formula, symmetry, case, functional, remark, result
HfZrHgIn, "I4/mmm, tetragonal", at p = 15 GPa, PBEsol, -, wavenumber of the lowest-lying optical phonon at the Brillouin zone centre (negative if imaginary) 96.28 cm^-1
β-Cu2HgI4, I-42m, +1.5% uniaxial strain along [001], MACE-MPA-0+D3(BJ) (machine-learned potential), -, wavenumber of the lowest-lying optical phonon at the Brillouin zone centre (negative if imaginary) 31.82 cm^-1
Ta2CrIr, "P4/mmm, tetragonal", at p = 8 GPa, HSE06, -, wavenumber of the lowest-lying optical phonon at the Brillouin zone centre (negative if imaginary) 117.1 cm^-1
NaBrCl2, "R-3m, rhombohedral", -, r2SCAN, doubtful: it relaxed to a cell whose proportions differ from the given one's by over 8%, "wavenumber of the lowest-lying optical phonon at the Brillouin zone centre (negative if imaginary) -76.60 cm^-1; relative permittivity ε_r (electronic contribution, averaged over directions) 3.319; orientationally averaged refractive index in the long-wavelength limit 1.822; Δn (n_e − n_o) 0.661"
SrCuBi, I41md, -, PET-OMat-S (machine-learned potential), -, wavenumber of the lowest-lying optical phonon at the Brillouin zone centre (negative if imaginary) 42.90 cm^-1
TaPdIn, Cmcm, -, MACE-MPA-0 (machine-learned potential), -, wavenumber of the lowest-lying optical phonon at the Brillouin zone centre (negative if imaginary) 74.08 cm^-1
TiTaMo4, "Cmmm, orthorhombic", -, PET-MAD-S 1.6 (machine-learned potential), -, wavenumber of the lowest-lying optical phonon at the Brillouin zone centre (negative if imaginary) 136.7 cm^-1
MnRu2Bi, "Fm-3m, cubic", using the MnRu2Sb cell parameters, PBEsol, -, wavenumber of the lowest-lying optical phonon at the Brillouin zone centre (negative if imaginary) 189.3 cm^-1